Calculated properties

Q: What does DFT-LDA give for a substitutional Sn impurity at the Pt site in PtTe (R-3m, no. 166) (site fraction 1/14) (remark: doubtful: it includes the strain energy of another functional's geometry)?
A: The substitution energy is 0.70 eV.

Task: estimate the r²SCAN+rVV10 result for a substitutional vanadium impurity at the Sr site in SrWO4 (C2/c, no. 15) (site fraction 1/4).
Answer: substitution energy 4.58 eV

Q: What does vdW-DF3-opt2 give for Na substituting for Hg in β-HgS (F-43m) (1 in 16) (remark: doubtful: it includes the strain energy of another functional's geometry)?
A: The substitution energy is -0.88 eV.

Q: What does HSE give for a substitutional Cd impurity at the Tl site in Tl2ReCl6 (Fm-3m, no. 225) (site fraction 1/8) (remark: not the ground state; doubtful: it includes the strain energy of another functional's geometry)?
A: The substitution energy is 1.81 eV.

Q: What does HSE give for a substitutional W impurity at the Mo site in ZrMo2B4 (C2/m, no. 12) (site fraction 1/10)?
A: The substitution energy is 0.19 eV.

Task: estimate the DFT-LDA result for a substitutional P impurity at the Sb site (site 2 of 3) in In6Ga2As5Sb3 (Cm, no. 8) (site fraction 1/6) (remark: doubtful: it includes the strain energy of another functional's geometry).
Answer: substitution energy -0.04 eV

Q: What does vdW-DF give for a substitutional Ge impurity at the As site in La2Ir4AsP3 (P-4m2, no. 115) (site fraction 1/4) (remark: doubtful: it includes the strain energy of another functional's geometry)?
A: The substitution energy is -0.12 eV.

Task: estimate the BEEF-vdW result for a substitutional Ag impurity at the Cu site (site 2 of 3) in TiCu3Zn4 (P4/mmm, no. 123) (site fraction 1/12) (remark: doubtful: it includes the strain energy of another functional's geometry).
Answer: substitution energy 0.33 eV

Q: What does BEEF-vdW give for Mn substituting for Ni in NiAu3 (C2/m) (1 in 8) (remark: doubtful: it includes the strain energy of another functional's geometry)?
A: The substitution energy is -0.59 eV.

Task: estimate the DFT-LDA result for a substitutional In impurity at the Sn site (site 3 of 4) in TaSn4S7Se3 (P3m1, no. 156) (site fraction 1/12) (remark: doubtful: it includes the strain energy of another functional's geometry).
Answer: substitution energy 0.16 eV

Task: estimate the SCAN+rVV10 result for Ge substituting for Al in AlSBr (C2/m) (1 in 12) (remark: doubtful: it includes the strain energy of another functional's geometry).
Answer: substitution energy 3.29 eV

Task: estimate the HSE result for a substitutional Y impurity at the Sr site in SrIrZn2 (R3m, no. 160) (site fraction 1/8).
Answer: substitution energy -0.59 eV

Q: What does DFT-LDA give for a substitutional Hf impurity at the Sb site (3-fold site) in stibnite (Sb2S3) (site fraction 1/16) (remark: doubtful: it includes the strain energy of another functional's geometry)?
A: The substitution energy is -3.20 eV.

Q: What does DFT-LDA give for a substitutional S impurity at the O site (next to 2 Al and 2 Ga) in CuGa3Al2O8 (Imm2, no. 44) (site fraction 1/16) (remark: doubtful: it includes the strain energy of another functional's geometry)?
A: The substitution energy is 3.68 eV.

Task: estimate the r²SCAN+SOC result for a substitutional In impurity at the Sn site (site 1 of 2) in Pd12AgSn3 (P4/mmm, no. 123) (site fraction 1/6) (remark: doubtful: it includes the strain energy of another functional's geometry).
Answer: substitution energy 0.02 eV

Q: What does DFT-LDA give for Pb substituting for In in AgCd2InS4 (I-42m) (1 in 5) (remark: doubtful: it includes the strain energy of another functional's geometry)?
A: The substitution energy is 1.42 eV.

Task: estimate the r²SCAN result for a substitutional Sn impurity at the Bi site in Ca2BiSbO6 (R3, no. 146) (site fraction 1/4).
Answer: substitution energy 0.14 eV

Task: estimate the MACE-MPA-0 (machine-learned potential) result for Sn substituting for In in InGaS3 (P61) (1 in 6).
Answer: substitution energy 0.78 eV

Q: What does HSE give for N substituting for C (next to 5 Nb and 1 Ti) in TiNb2WC2 (Pm) (1 in 8) (remark: doubtful: it includes the strain energy of another functional's geometry)?
A: The substitution energy is -1.44 eV.

Q: What does GGA-PBEsol give for a substitutional Bi impurity at the Po site in Cd2SPo (I-42d, no. 122) (site fraction 1/8)?
A: The substitution energy is 1.45 eV.

Q: What does DFT-LDA give for Br substituting for Se in W3Se2Te4 (P-6m2) (1 in 8) (remark: doubtful: it includes the strain energy of another functional's geometry)?
A: The substitution energy is 1.10 eV.

Task: estimate the r²SCAN result for Sn substituting for Ge in Zr4NiGe (I422) (1 in 4).
Answer: substitution energy 1.20 eV

Q: What does GGA-PBEsol give for a substitutional Se impurity at the Te site in Nb5Te4 (I4/m, no. 87) (site fraction 1/12)?
A: The substitution energy is -0.64 eV.

Task: estimate the r²SCAN+rVV10 result for a substitutional Cd impurity at the In site (next to 1 As and 3 P) in In2GaP2As (Cm, no. 8) (site fraction 1/12) (remark: doubtful: it includes the strain energy of another functional's geometry).
Answer: substitution energy 1.07 eV